Computed values

zinc-blende MgSe (No. 216) / PBEsol / mean atomic volume 26 Å3/atom